glassy La0.72Ti0.18Hf0.1O1.64 | r2SCAN with HSE06's shift (remark: a learned potential made the glass) | calculated Tauc bandgap Eg 4.77 eV | index of refraction at 633 nm 2.083
melt-quenched amorphous Co0.69B0.31 | r2SCAN (remark: a learned potential made the glass) | dens. 8.045 g/cm3 | mean coordination number (MCN) 11.9 | mean bond length ⟨d⟩ 2.345 Å | formation energy -0.0132 eV atom⁻¹
glassy Zn0.48Ge0.3Ga0.22O1.41 | r2SCAN+rVV10 (remark: a learned potential made the glass) | dens. 5.025 g/cm3 | Young's modulus (Y) 85.5 GPa | average number of nearest neighbors per cation 4.39 | mean bond length ⟨d⟩ 1.906 Å | formation energy -1.73 eV atom⁻¹
amorphous Ta-Nb-Ti-Hf-O (cation ratio Ta:Nb:Ti:Hf = 31:30:28:11) | r2SCAN with HSE06's shift (remark: a learned potential made the glass) | calculated Tauc bandgap Eg 4.22 eV | index of refraction at 633 nm 2.171
glassy Sb0.5Se0.5 | r2SCAN with HSE06's shift (remark: a learned potential made the glass; this method failed a lab check: Tauc gap, between like materials) | calculated Tauc bandgap Eg 0.895 eV
glassy Ge0.21Te0.5Se0.29 | r2SCAN with HSE06's shift (remark: a learned potential made the glass; this method failed a lab check: Tauc gap, between like materials) | calculated Tauc bandgap Eg 0.829 eV
amorphous Si28Ge23S25Se24 | r2SCAN (remark: a learned potential made the glass) | DC dielectric constant 9.38
amorphous B44Si39Ca17 oxide | r2SCAN (remark: a learned potential made the glass) | DC dielectric constant 5.50